Y3BiO6 (Cmc21); DFT (r2SCAN); effective electron mass in the a direction 0.71 m_e; electron effective mass along b 1.1 m_e; effective mass of electrons along the crystallographic c axis 2.2 m_e
LaAu2GaGe (P4/nmm); DFT (r2SCAN); interband ε2 at 3 eV 12; interband ε2 at 5 eV 7.5
intermetallic Ba₂GaSn₆ (Fm3̄m); DFT (r2SCAN); mean Bader effective charge QB of Ba 1.20 e; mean Bader effective charge QB of Ga 0.06 e; mean Bader effective charge QB of Sn -0.41 e
strontium cerium rhodium oxide (Sr₂CeRhO₆) (P2₁/c); DFT (r2SCAN); valence band edge splitting ΔEv between spin channels 0.25 eV; conduction band edge splitting ΔEc between spin channels 1.30 eV
PtBi4 (I41/a); r2SCAN+rVV10; real part of the relative permittivity at 633 nm -8.1; dielectric loss factor ε″ at 633 nm wavelength 25
Nb₄CP₂ (P6̄2m); DFT (r2SCAN); ħω_p 2.86 eV; rms band velocity at the Fermi level 2.93 ×10⁵ m/s; product of electrical resistivity ρ and carrier mean free path λ 19.3 ×10⁻¹⁶ Ω m²; plasma frequency along the direction where it is lowest 2.53 eV; largest principal plasma frequency 3.44 eV; resistivity–mean free path product along the best axis 13.3 ×10⁻¹⁶ Ω m²
titanium cobalt phosphide (Ti₂Co₁₂P₇) (P6̄); DFT (r2SCAN); average Bader volume per Ti atom 9.8 Å³; average Bader volume per Co atom 10.0 Å³; average Bader volume per P atom 13.3 Å³
rubidium copper oxide (Rb₇Cu₃O₈) (P1); hybrid DFT (HSE06); calculated direct gap Eg^dir 2.67 eV; calculated Eg^SOC 2.62 eV
Ag4TeO5 (I4/m); DFT (r2SCAN); rigidity modulus 33.5 GPa; Young's modulus of elasticity 89.6 GPa; Poisson's ratio (μ) 0.34; mass density 7.72 g/cm^3; B 86.7 GPa; universal anisotropy factor AU 0.55
thallium palladium plutonium sulfide (TlPdPuS₃) (Cmcm); DFT (r2SCAN); net magnetization 0.00 Bohr magnetons per atom
intermetallic La₄IrIn₃ (P4/mmm); DFT (r2SCAN); rigidity modulus 19.8 GPa; Young's modulus of elasticity 52.9 GPa; Poisson's ratio (μ) 0.34; mass density 7.88 g/cm^3; B 53.7 GPa; universal anisotropy factor AU 0.61
Y2BiIrO8 (Cmmm); r2SCAN shifted to the HSE06 gap; long-wavelength limit of the optical refractive index n∞ 2.45; ε_inf 6.01; n at 589 nm 2.82; Δn (long-wavelength limit) 0.611; birefringence Δn at 589 nm 0.860; direct optical absorption onset E_onset at 1 μm⁻¹ 2.30 eV
ordered Sr₀.₂₅Ca₀.₇₅ (Pmm2); DFT (r2SCAN); volume per atom 46.4 Å3/atom
intermetallic Hf₃FeAl₁₂ (P4/mmm); DFT (r2SCAN); volume per atom 16.1 Å3/atom
intermetallic SrPdSn (P2₁/c); DFT (r2SCAN); calculated Eg 0.00 eV
rubidium lithium gold fluoride (Rb₃Li₂AuF₉) (P3̄m1); hybrid DFT (HSE06); calculated Eg 2.05 eV
Ca6Ag5Ge (Cmmm); DFT (r2SCAN); Ca–Ge nearest-neighbor distance 3.12 Å; Ca–Ag nearest-neighbor distance 3.15 Å
gold indium telluride (AuInTe₂) (P3m1); r2SCAN+rVV10; volume per atom 32.4 Å3/atom
C₂₁H₁₅BrN₂S (P1̄); r2SCAN+rVV10; size of the Br NMR quadrupolar coupling CQ 601 MHz; highest-frequency Br NQR line 300 MHz
sodium niobium iodide (Na₂NbI₆) (R3̄); r2SCAN+rVV10; energy above the convex hull 35 meV per atom; atomization energy per atom 2.91 eV per atom; mass density 4.55 g/cm^3; formation energy with SOC -0.926 eV per atom
Ca2Au3In4 (Pnma); DFT (r2SCAN); elastic tensor component C11 94.3 GPa; elastic tensor component C12 55.5 GPa; elastic tensor component C13 55.3 GPa; elastic tensor component C22 88.9 GPa; elastic tensor component C23 57.2 GPa; elastic tensor component C33 88.6 GPa
lithium zinc iodide (Pnma); r2SCAN+rVV10 shifted to the HSE06 gap; RI at 589 nm (along a) 2.08; refractive index along the b axis at 589 nm 2.08; RI at 589 nm (along c) 2.12
intermetallic K₄Cd₂PbSn (Amm2); r2SCAN shifted to the HSE06 gap; RI at 589 nm (along a) 4.35; refractive index along the b axis at 589 nm 2.31; RI at 589 nm (along c) 4.20
bismuth niobium fluoride (BiNbF₁₀) (P1̄); r2SCAN+rVV10; a-axis hole effective mass 2.8 m_e; hole effective mass at 2° from the normal to the ac plane 22 m_e